We ran MACE-MPA-0 (machine-learned potential) on TiW3Al2C2 (space group P-3m1) (P-3m1 configuration, 17% heteroatomic pairs) and found that its V/N is 13 A^3/atom. We ran PET-OMat-S (machine-learned potential) on ZrTi7Si8 (space group Amm2) and found that its V/N is 15 A^3/atom. We ran PBEsol on WNbSi4 (space group I41/amd) and found that its V/N is 14 A^3/atom. We ran optB88-vdW on TaWAs2Cl2 (space group P-6m2) (4 GPa) and found that its V/N is 18 A^3/atom.